Computed values

[harmonic transition-state theory on r2SCAN+rVV10//rev-vdW-DF2] the reaction CF* → C* + F* on Ru(0001) (remark: the same calculation in rev-vdW-DF2 missed its lab check on barriers): log10 of the forward rate constant in s⁻¹ (200 °C) = 3.1, log10 of the forward rate constant in s⁻¹ (300 °C) = 4.8, log10 of the forward rate constant in s⁻¹ (400 °C) = 6.0, log10 of the backward rate constant in s⁻¹ (300 °C, per site at unit coverages) = -0.3